Simulation summary

crystal	space group	case	theory	result	expt.
ordered In0.5Ga0.5Se	P-6m2	(0001) biaxial strain, ε_∥ = +1.6%, ε_⊥ = 0	PBEsol+D3(BJ)	calculated minimum direct energy gap 0.298 eV	-
CdI2-type magnesium iodide	-	-	PBE+D3(BJ)	total (electronic + ionic) dielectric constant 7.6	-
tetragonal molybdenum dioxide	-	-	PBEsol	formation energy -1.84 eV per atom	formation enthalpy -130 kcal/mol (tetragonal, TiO2 type, 298 K)
lithium silver fluoride LiAgF2	R-3m	uniaxial strain ∥ [1-100]: -3%	RPBE	elastic strain energy 1.281 meV atom⁻¹; stress along the uniaxial loading direction (positive for tension) -1.436 GPa	-
palladium niobium selenide Pd3Nb2Se8	Pbam	uniaxial strain ∥ [100]: -1.2%	PBEsol	maximum first-shell Se–neighbour separation r_max 2.608 angstrom	-
ordered InP0.5As0.5	R3m	-	PBEsol	volume 26.8 Å³/atom	-
ordered W0.25Mo0.75N	P2/m	-	PBEsol	Debye temperature derived from elastic moduli 731.4 K	-
Sc-Fe-Mn-Sn compound ScFe3Mn3Sn6	P6mm	-	PBE	lattice parameter a 5.406 angstrom; c-axis length 8.955 angstrom; mass density 7.983 g/cm³; mean nearest-neighbour distance 2.744 angstrom; distance from tin to the closest atom in its first coordination shell 2.704 angstrom; maximum first-shell Sn–neighbour separation r_max 3.047 angstrom	-
ordered Sc0.5In0.5N	P4/mmm	-	GW (G₀W₀@PBE)	calculated bandgap energy 1.40 eV	-
Ta-Ti-Re compound TaTiRe2	P2/m	-1.5% isotropic strain within the (001) plane	PBE	lattice parameter a 2.741 angstrom; b-axis lattice constant 4.313 angstrom; c-axis length 5.328 angstrom; mass density 16.02 g/cm³; mean nearest-neighbour distance 2.667 angstrom; distance from titanium to the closest atom in its first coordination shell 2.658 angstrom	-
hafnium vanadium tungsten carbide HfVWC2	R3m	-	PET-OMAD-S (machine-learned potential)	volume 11.8 Å³/atom	-
niobium molybdenum selenide NbMo3Se8	Pmm2	-	PBE+D3(BJ)	density of states within about 0.4 eV of the Fermi energy 0.279 states/eV per atom	-